Simulation summary

At the DFT (PBE) level, AgGaSn₂O₆ [R3, #146] shows a formation energy from the elements of -1.33 eV per atom.

At the SCAN level, SiGeO₄ [P1, #1] (P1 site ordering, fraction of unlike pairs = 62%) (remark: doubtful: it includes the strain energy of another functional's geometry) shows a formation energy from the elements of -2.38 eV per atom.

According to PET-OMat-S (machine-learned potential), Cu₂In₂SSe₃ [C2, #5] has a formation energy from the elements of -0.45 eV per atom.

According to rev-vdW-DF2, ZrGeTe₄ [Cmc2₁, #36] (remark: doubtful: it includes the strain energy of another functional's geometry) has a formation energy from the elements of -0.51 eV per atom.

According to r2SCAN meta-GGA, Pb2SiGeO8 [Pm] (remark: doubtful: it includes the strain energy of another functional's geometry) has a formation energy from the elements of -1.54 eV per atom.

At the DFT (PBEsol) level, Ta₄Al₃Ru [Im-3m, #229] shows a formation energy from the elements of 0.03 eV per atom.

According to r2SCAN meta-GGA, scandium tantalate [P-4m2, #115] (remark: doubtful: it includes the strain energy of another functional's geometry) has a formation energy from the elements of -3.36 eV per atom.

According to r²SCAN+rVV10, α-tin monoxide (remark: doubtful: it includes the strain energy of another functional's geometry) has a formation energy from the elements of -1.49 eV per atom. When SnO (P4/nmm) is measured, the formation enthalpy is -285.8 kJ/mol (298 K).

According to r2SCAN meta-GGA, TiZr₂NbSi₄ [Pmmm, #47] (remark: doubtful: it includes the strain energy of another functional's geometry) has a formation energy from the elements of -0.47 eV per atom.

At the DFT (PBEsol) level, Sn₃C₂Ge [P3m1, #156] shows a formation energy from the elements of 0.65 eV per atom.

At the SevenNet-l3i5+D3(BJ) (machine-learned potential) level, Na2La2Si3O10 [I4/mmm] shows a formation energy from the elements of -2.82 eV per atom.

According to DFT-LDA, PbAl₂HfO₆ [R32, #155] (remark: doubtful: it includes the strain energy of another functional's geometry) has a formation energy from the elements of -2.95 eV per atom.

At the r²SCAN+SOC level, TaNb₆C₇ [R-3m, #166] (remark: doubtful: it includes the strain energy of another functional's geometry) shows a formation energy from the elements of -0.70 eV per atom.

According to r2SCAN meta-GGA, Cu₂In₂HfSnO₈ [Imm2, #44] has a formation energy from the elements of -1.76 eV per atom.

According to PBE+D3(BJ), W₂Se₃Te [P3m1, #156] has a formation energy from the elements of -0.41 eV per atom.

At the PET-MAD-S 1.6 (machine-learned potential) level, Ti₄VC₂N₃ [R3m, #160] shows a formation energy from the elements of -1.50 eV per atom.